Computed values

Within DFT-LDA, the neutral O interstitial in ordered Hf0.6Zr0.4S1.2Se0.8 (P3m1, No. 156) (45-atom cell, from the pure elements) (remark: doubtful: it includes the strain energy of another functional's geometry) is found to have an E_f of -2.42 eV. Within DFT (PBEsol), O substituting for S (next to 1 In, 1 Mg and 2 Sc) in MgScInS4 (Imma, No. 74) (1 in 16) is found to have a substitutional energy of -1.47 eV. Vanadium substituting for Cr in CrMnRh6 (P4/mmm, No. 123) (1 in 4) was studied in r2SCAN meta-GGA, where its electronic density of states near the Fermi level (within about 0.4 eV) equals 0.994 states/eV per atom, its spin polarisation near the Fermi level equals 26.12 %, its total spin moment ms of the cell equals 16.91 μB and its max. atomic spin moment ms equals 3.621 μB. Within r²SCAN+rVV10, a neutral Ni antisite on the Ge site (9-fold site) in Hf2TiNi4Ge4 (Immm, No. 71) (33-atom cell) is found to have an electronic density of states near the Fermi level (within about 0.4 eV) of 0.502 states/eV per atom. Sc9Bi3C2N (P-3m1, No. 164) was studied in DFT (PBEsol), where its longitudinal sound speed in the polycrystalline material equals 5.492 km/s, its vt (polycrystal) equals 3.276 km/s and its elastic-constant Debye temperature TD equals 410.8 K. Ti3VRu2Si4 (Amm2) was studied in DFT (PBEsol), where its electronic density of states near the Fermi level (within about 0.4 eV) equals 0.766 states/eV per atom, its spin polarisation near the Fermi level equals 4.60 % and its max. atomic spin moment ms equals 0.421 μB. Within TPSS, a two-dimensional structure of InSbSe3 is found to have an electron affinity χ of 4.73 eV. Within PBEsol+D3, In2Al6SnSb7 (Imm2) (far pair) is found to have a theoretical electronic gap between occupied and empty levels of 0.000 eV. A (100)-oriented surface of Ba2AgSbO6 (I4/m, No. 87) (11.2 Å film) was studied in r²SCAN+D4, where its ionization potential (IP) equals 5.83 eV. Within rVV10, a two-dimensional structure of V2MnBr6 (C2/m, No. 12) (2 layers) (remark: not the ground state; doubtful) is found to have a reciprocal of the direction-averaged inverse hole effective mass of 4.743 m_0. Te substituting for Br in NaBrF2 (P63/mmc, No. 194) (1 in 8) was studied in MACE-MPA-0 (machine-learned potential) (remark: doubtful: the cell's symmetry or starting geometry may have kept it from a lower structure), where its substitutional energy equals 0.05 eV. Within MACE-MPA-0 (machine-learned potential), Ga substituting for Si (site 3 of 5) in Sn6GeSi5 (Pm, No. 6) (1 in 10) is found to have a substitutional energy of -0.10 eV.